Ta4GaC3 (P63/mmc), interstitial Al atom (Al_{i})
functional: r²SCAN
net spin moment change of the simulation cell after inserting one aluminum atom: 0.00 μ_B

Ti5Al11 (P4mm)
functional: r²SCAN
average volume per atom: 15.7 Å3/atom

Mg7CdZn8Si16As32 (I-4)
functional: r2SCANh
theoretical E_gap with SO coupling: 1.87 eV
calculated density: 4.24 g/cm³
energy relative to the most stable decomposition products: 13 meV atom⁻¹

ZnIn2GeN4 (I-42m)
functional: r2SCAN, with faces that a learned potential relaxed and DFT didn't
formation energy of a 5 nm nanoparticle from MLIP-relaxed slabs (no DFT relaxation): 0.039 eV per atom

CuAu-I ordered InGaAs2 (P-4m2), start: r²SCAN
functional: G0W0 from r2SCAN
minimum direct gap from r²SCAN-based G₀W₀: 0.65 eV
E_g,dir − E_g (G0W0 on r2SCAN): 0.00 eV
experiment: Ga0.5In0.5As (alloy, F-43m): band gap 0.75 eV

ZrTa2N (P4/nmm)
functional: r²SCAN
shear modulus of elasticity: 91 GPa
Young's modulus: 241 GPa

Cu2MgSiSe3S (Cm)
functional: HSE06
theoretical band gap: 2.22 eV

SiS (Cmc21), (010) surface
functional: r2SCAN+rVV10
surface energy per unit area: 0.13 J/m²